Computed values

When Ni at an Ru lattice site, (0001)⟨11-20⟩ edge dislocation, in Ru [P6₃/mmc] (Burgers vector 1/3⟨11-20⟩, line along ⟨1-100⟩, glide plane (0001), one defect per 9.3 Å of line) is calculated with GGA-PBEsol, the distance from Ni to its nearest atom (in the bulk) is 2.62 Å and the Löwdin charge of Ni (in the bulk) is 0.43 e. When interstitial Ni at the As core of the 30° Shockley partial in GaAs [F-43m] (Burgers vector 1/6⟨112⟩, line along ⟨110⟩, glide plane (111), core structure: glide set, with its core atoms paired along the line, one defect per 16.0 Å of line) is calculated with r2SCAN meta-GGA, the distance from Ni to its nearest atom (in the bulk, charge 0) is 2.39 Å, the Löwdin charge of Ni (in the bulk, charge 0) is 0.48 e and the relaxation volume (in the bulk, charge 0) is 7.4 Å³. When interstitial Ni at the 90° Shockley partial in Si [Fd-3m] (Burgers vector 1/6⟨112⟩, line along ⟨110⟩, glide plane (111), core structure: glide set, with the double-period reconstruction, one defect per 15.4 Å of line) is calculated with r2SCAN meta-GGA, the distance from Ni to its nearest atom (at the core, charge 0) is 2.22 Å, the Löwdin charge of Ni (at the core, charge 0) is 0.51 e, the distance of its best site from the core's centre (charge 0) is 3.6 Å and the excess Voronoi volume of its best site in the clean core (charge 0) is 3.2 %. When Ni_Ge at the 30° Shockley partial in Ge [Fd3̄m] (Burgers vector 1/6⟨112⟩, line along ⟨110⟩, glide plane (111), core structure: glide set, with its core atoms paired along the line, one defect per 16.1 Å of line) is calculated with r2SCAN meta-GGA, the distance from Ni to its nearest atom (in the bulk, charge -1) is 2.3 Å, the Löwdin charge of Ni (in the bulk, charge -1) is 0.66 e and the Hirshfeld moment of Ni (in the bulk, charge -1) is 1.02 μB. We ran r2SCAN meta-GGA on Ni on Ga's site at the threading screw (c-type) dislocation in GaN [P63mc] (Burgers vector [0001], line along [0001], lowest core structure found, one defect per 10.4 Å of line) and found that its distance from Ni to its nearest atom (in the bulk, charge 0) is 1.94 Å, its Löwdin charge of Ni (in the bulk, charge 0) is 1.37 e, its Hirshfeld moment of Ni (in the bulk, charge 0) is 1.85 μB and its relaxation volume (in the bulk, charge 0) is -0.6 Å³.